Calculated properties

## a-SiO2 on a-InGaZnO4 (model 2), O vacancy with added H (charge +3; 2.4 Å into the amorphous InGaZnO4 from the interface; nearest its centre are H at 0.0 Å, O at 1.0 Å and O at 1.9 Å) in a stack
PBEsol on HSE06 geometries results
remark: atoms' shifts narrowly missed their lab check; one small model of the interface; includes a wider rearrangement of the stack; an unsure alignment; atoms move off their sites; the passivant doesn't stay bonded at the defect
initial-state In 3d XPS shift produced by the defect at a single atomic site 3.2 Å from its center: 0.00 eV
initial-state O 1s XPS shift produced by the defect at a single atomic site 3.2 Å from its center: 0.54 eV
initial-state contribution to the defect-induced O 1s binding-energy shift ΔEB of an individual atom 3.3 Å from the defect center (algebraically lower of 2 distinct shifts at that distance): 0.03 eV
initial-state O 1s core-level shift (CLS) in binding energy due to the defect for a single atom at 3.3 Å from its centre (higher in value of 2 inequivalent sites there): 0.35 eV
initial-state contribution to the defect-induced Ga 2p binding-energy shift ΔEB of an individual atom 3.3 Å from the defect center (algebraically lower of 2 distinct shifts at that distance): 0.17 eV
initial-state Ga 2p core-level shift (CLS) in binding energy due to the defect for a single atom at 3.3 Å from its centre (higher in value of 2 inequivalent sites there): 0.69 eV

## structurally amorphous Ti72Al18C10, rapidly cooled from the liquid state
PBEsol results
remark: a learned potential made the glass
typical nearest C–C distance: 3.54 Å
typical nearest-neighbour distance from C to Al: 3.43 Å
typical nearest-neighbour distance from C to Ti: 2.06 Å
typical nearest Al–Al distance: 2.69 Å
typical nearest-neighbour distance from Al to Ti: 2.67 Å
typical nearest Ti–Ti distance: 2.65 Å